Crystal  Case  Theory  Remark  IR intensity per cell with the field normal to the surface [km/mol]
a-SiO2 (4.1 OH/nm²)  band of the O-H stretch of hydrogen-bonded OH bonded to Si (the higher in wavenumber of 2 such; 2 modes per cell) at the reacting site after the step O-H* + SiMe3Cl → O-SiMe3* + HCl, 1.5 nm² supercell  rev-vdW-DF2  not checked against measurements; one small patch, and a learned potential made the glass; the product may have lower forms  24
Si(110), with one H on each top Si atom  band of the antisymmetric Si-C stretch of CH3 bonded to Si (mixed with the rock of CH3 bonded to Si; one mode per cell) at the reacting site after the step Si-H* + SiMe3(NMe2) → Si-SiMe3* + HNMe2, 1.3 nm² cell  rev-vdW-DF2  not checked against measurements; the product may have lower forms  0.0